1. cubic cesium silver bismuth bromide: revPBE maximum Gamma-point phonon wavenumber with the LO-TO correction 150 cm-1
2. monoclinic GaTe [C2/m]: r²SCAN maximum Gamma-point phonon wavenumber with the LO-TO correction 283 cm-1
3. delafossite copper indium oxide [R3̄m]: r²SCAN+D4 maximum Gamma-point phonon wavenumber with the LO-TO correction 722 cm-1
4. zincblende copper(I) chloride: r²SCAN maximum Gamma-point phonon wavenumber with the LO-TO correction 194 cm-1, LO(Γ) frequency 194 cm-1 [measured: zone-centre LO phonon = 212 cm⁻¹ (zinc blende, 190 K, Raman)]